Computed values

* Ba6Ag2AuI3 (space group C2/m): r2SCAN+rVV10 number of 5p electrons per iodine atom in filled states 5.8, occupied I 5p band center relative to the Fermi level -4.97 eV
* Sr3Pt3Sn (space group Cmcm): r²SCAN number of 5d electrons per platinum atom in filled states 9.3, occupied Pt 5d band center relative to the Fermi level -3.06 eV, number of 5s electrons per tin atom in filled states 1.6, occupied Sn 5s band center relative to the Fermi level -7.56 eV, number of 5p electrons per tin atom in filled states 3.2, occupied Sn 5p band center relative to the Fermi level -2.84 eV
* Co2RhIr9 (space group P4/mmm): r²SCAN number of 3d electrons per cobalt atom in filled states 7.6, occupied Co 3d band center relative to the Fermi level -2.88 eV, number of 4d electrons per rhodium atom in filled states 8.1, occupied Rh 4d band center relative to the Fermi level -3.70 eV, number of 5d electrons per iridium atom in filled states 7.9, occupied Ir 5d band center relative to the Fermi level -3.72 eV
* GdOs2B2 (space group Fddd): r²SCAN number of 2p electrons per boron atom in filled states 2.5, occupied B 2p band center relative to the Fermi level -3.76 eV
* Tl2BiInCl6 (space group R3): r2SCAN+rVV10 number of 6s electrons per thallium atom in filled states 1.9, barycentre of the filled part of the Tl 6s band referenced to the valence band edge Ev -4.18 eV, number of 6p electrons per thallium atom in filled states 0.7, number of 6s electrons per bismuth atom in filled states 2.0, barycentre of the filled part of the Bi 6s band referenced to the valence band edge Ev -10.13 eV, number of 6p electrons per bismuth atom in filled states 1.8
* C6H15F4NS (space group P-1): r2SCAN+rVV10 number of 3p electrons per sulfur atom in filled states 1.9, barycentre of the filled part of the S 3p band referenced to the valence band edge Ev -6.79 eV, number of 2p electrons per fluorine atom in filled states 5.3, barycentre of the filled part of the F 2p band referenced to the valence band edge Ev -4.86 eV
* Pb2HgNpO6 (space group R3): r²SCAN number of 6s electrons per lead atom in filled states 1.9, barycentre of the filled part of the Pb 6s band referenced to the valence band edge Ev -5.76 eV, number of 6p electrons per lead atom in filled states 0.9, barycentre of the filled part of the Pb 6p band referenced to the valence band edge Ev -3.23 eV, number of 5d electrons per mercury atom in filled states 9.9, barycentre of the filled part of the Hg 5d band referenced to the valence band edge Ev -5.35 eV
* SrCuH3 (space group Cmc21): r²SCAN number of 3d electrons per copper atom in filled states 9.8, barycentre of the filled part of the Cu 3d band referenced to the valence band edge Ev -2.70 eV, number of 1s electrons per hydrogen atom in filled states 1.5, barycentre of the filled part of the H 1s band referenced to the valence band edge Ev -4.21 eV
* Ca3SiO5 (space group P63mc): r²SCAN number of 3p electrons per silicon atom in filled states 0.9, barycentre of the filled part of the Si 3p band referenced to the valence band edge Ev -4.97 eV, number of 2p electrons per oxygen atom in filled states 5.3, barycentre of the filled part of the O 2p band referenced to the valence band edge Ev -3.07 eV
* LiSn2F5 (space group Cc): r²SCAN number of 5s electrons per tin atom in filled states 1.7, barycentre of the filled part of the Sn 5s band referenced to the valence band edge Ev -3.41 eV, number of 5p electrons per tin atom in filled states 0.9, barycentre of the filled part of the Sn 5p band referenced to the valence band edge Ev -3.69 eV, number of 2p electrons per fluorine atom in filled states 5.6, barycentre of the filled part of the F 2p band referenced to the valence band edge Ev -4.04 eV
* Ca2In3 (space group Fdd2): r²SCAN number of 5s electrons per indium atom in filled states 1.3, occupied In 5s band center relative to the Fermi level -5.20 eV, number of 5p electrons per indium atom in filled states 2.5, occupied In 5p band center relative to the Fermi level -2.11 eV
* Sc10Sn3Te3 (space group P-62m): r²SCAN number of 5s electrons per tellurium atom in filled states 1.7, occupied Te 5s band center relative to the Fermi level -13.05 eV, number of 5p electrons per tellurium atom in filled states 4.4, occupied Te 5p band center relative to the Fermi level -4.85 eV
* C3H9In (space group R-3): r2SCAN+rVV10 number of 5s electrons per indium atom in filled states 0.9, barycentre of the filled part of the In 5s band referenced to the valence band edge Ev -3.74 eV, number of 5p electrons per indium atom in filled states 1.2, number of 2p electrons per carbon atom in filled states 3.7, barycentre of the filled part of the C 2p band referenced to the valence band edge Ev -3.23 eV, number of 1s electrons per hydrogen atom in filled states 0.8
* CsBiCr2O8 (space group C2/m): r²SCAN number of 5p electrons per cesium atom in filled states 6.0, barycentre of the filled part of the Cs 5p band referenced to the valence band edge Ev -6.18 eV, number of 6s electrons per bismuth atom in filled states 1.7, barycentre of the filled part of the Bi 6s band referenced to the valence band edge Ev -7.77 eV, number of 6p electrons per bismuth atom in filled states 1.1, barycentre of the filled part of the Bi 6p band referenced to the valence band edge Ev -4.44 eV
* Hf3GaCN (space group P-3m1): r²SCAN number of 2p electrons per carbon atom in filled states 3.3, occupied C 2p band center relative to the Fermi level -3.42 eV, number of 2p electrons per nitrogen atom in filled states 4.1, occupied N 2p band center relative to the Fermi level -5.73 eV
* BiCuW2O8 (space group P-1): r²SCAN number of 6s electrons per bismuth atom in filled states 1.8, barycentre of the filled part of the Bi 6s band referenced to the valence band edge Ev -9.83 eV, number of 6p electrons per bismuth atom in filled states 1.1, barycentre of the filled part of the Bi 6p band referenced to the valence band edge Ev -6.23 eV, number of 3d electrons per copper atom in filled states 9.6, barycentre of the filled part of the Cu 3d band referenced to the valence band edge Ev -0.77 eV
* Hf2ZrAs (space group Cmcm): r²SCAN number of 5d electrons per hafnium atom in filled states 3.1, occupied Hf 5d band center relative to the Fermi level -1.85 eV, number of 4d electrons per zirconium atom in filled states 3.1, occupied Zr 4d band center relative to the Fermi level -1.60 eV, number of 4s electrons per arsenic atom in filled states 1.4, occupied As 4s band center relative to the Fermi level -12.07 eV
* Sr3Pt2Si2 (space group Immm): r²SCAN number of 5d electrons per platinum atom in filled states 9.3, occupied Pt 5d band center relative to the Fermi level -3.43 eV, number of 3p electrons per silicon atom in filled states 3.3, occupied Si 3p band center relative to the Fermi level -3.12 eV
* Sc4NiZn2Ga (space group R-3m): r²SCAN number of 3d electrons per scandium atom in filled states 2.0, occupied Sc 3d band center relative to the Fermi level -1.79 eV, number of 3d electrons per nickel atom in filled states 8.8, occupied Ni 3d band center relative to the Fermi level -2.03 eV, number of 3d electrons per zinc atom in filled states 9.9, occupied Zn 3d band center relative to the Fermi level -7.42 eV
* Zr6GaBi2 (space group P-62m): r²SCAN number of 4d electrons per zirconium atom in filled states 3.1, occupied Zr 4d band center relative to the Fermi level -1.55 eV, number of 4s electrons per gallium atom in filled states 1.1, occupied Ga 4s band center relative to the Fermi level -6.78 eV, number of 4p electrons per gallium atom in filled states 2.5, occupied Ga 4p band center relative to the Fermi level -2.10 eV
* NbAsO4 (space group Pna21): r²SCAN number of 4d electrons per niobium atom in filled states 2.5, barycentre of the filled part of the Nb 4d band referenced to the valence band edge Ev -3.67 eV, number of 4s electrons per arsenic atom in filled states 1.5, barycentre of the filled part of the As 4s band referenced to the valence band edge Ev -7.01 eV, number of 4p electrons per arsenic atom in filled states 1.6, barycentre of the filled part of the As 4p band referenced to the valence band edge Ev -4.03 eV
* RbTlPdBr4 (space group Pmmm): r2SCAN+rVV10 number of 4p electrons per rubidium atom in filled states 6.0, barycentre of the filled part of the Rb 4p band referenced to the valence band edge Ev -9.64 eV, number of 6s electrons per thallium atom in filled states 2.0, barycentre of the filled part of the Tl 6s band referenced to the valence band edge Ev -3.43 eV, number of 6p electrons per thallium atom in filled states 0.8, number of 4d electrons per palladium atom in filled states 8.9
* Ni15CuAl4 (space group P4/mmm): r²SCAN number of 3d electrons per nickel atom in filled states 8.9, occupied Ni 3d band center relative to the Fermi level -2.06 eV, number of 3d electrons per copper atom in filled states 9.7, occupied Cu 3d band center relative to the Fermi level -3.09 eV, number of 3p electrons per aluminum atom in filled states 2.4, occupied Al 3p band center relative to the Fermi level -4.37 eV
* CaCoZn11 (space group C2/m): r²SCAN number of 3d electrons per cobalt atom in filled states 8.1, occupied Co 3d band center relative to the Fermi level -1.83 eV, number of 3d electrons per zinc atom in filled states 10, occupied Zn 3d band center relative to the Fermi level -7.72 eV
* BaCuIn4 (space group Cmcm): r²SCAN number of 5p electrons per indium atom in filled states 2.2, occupied In 5p band center relative to the Fermi level -2.76 eV
* Ca2Cu3Ge5 (space group Ibam): r²SCAN number of 3d electrons per copper atom in filled states 9.7, occupied Cu 3d band center relative to the Fermi level -3.62 eV, number of 4s electrons per germanium atom in filled states 1.6, occupied Ge 4s band center relative to the Fermi level -8.69 eV, number of 4p electrons per germanium atom in filled states 3.2, occupied Ge 4p band center relative to the Fermi level -3.49 eV
* Ni15CuSb4 (space group P4/mmm): r²SCAN number of 3d electrons per nickel atom in filled states 8.9, occupied Ni 3d band center relative to the Fermi level -2.04 eV, number of 3d electrons per copper atom in filled states 9.7, occupied Cu 3d band center relative to the Fermi level -2.85 eV, number of 5s electrons per antimony atom in filled states 1.6, occupied Sb 5s band center relative to the Fermi level -11.09 eV
* Ca2Pt7InP3 (space group I-4m2): r²SCAN number of 3p electrons per phosphorus atom in filled states 3.8, occupied P 3p band center relative to the Fermi level -5.01 eV
* RhPdPtSn (space group F-43m): r²SCAN number of 4d electrons per rhodium atom in filled states 8.5, occupied Rh 4d band center relative to the Fermi level -2.18 eV, number of 4d electrons per palladium atom in filled states 9.3, occupied Pd 4d band center relative to the Fermi level -2.56 eV, number of 5d electrons per platinum atom in filled states 9.1, occupied Pt 5d band center relative to the Fermi level -3.44 eV
* C7H7NO4Se (space group P212121): r2SCAN+rVV10 number of 2p electrons per nitrogen atom in filled states 4.1, barycentre of the filled part of the N 2p band referenced to the valence band edge Ev -5.51 eV, number of 4p electrons per selenium atom in filled states 2.5, barycentre of the filled part of the Se 4p band referenced to the valence band edge Ev -4.84 eV
* BaP8 (space group P-1): r²SCAN number of 5p electrons per barium atom in filled states 6.0, barycentre of the filled part of the Ba 5p band referenced to the valence band edge Ev -13.12 eV, number of 3p electrons per phosphorus atom in filled states 3.5, barycentre of the filled part of the P 3p band referenced to the valence band edge Ev -4.10 eV
* Cs3La3CeS8 (space group R-3m): r2SCAN+rVV10 number of 4f electrons per cerium atom in filled states 1.0, barycentre of the filled part of the Ce 4f band referenced to the valence band edge Ev -0.41 eV, number of 3p electrons per sulfur atom in filled states 4.8, barycentre of the filled part of the S 3p band referenced to the valence band edge Ev -0.98 eV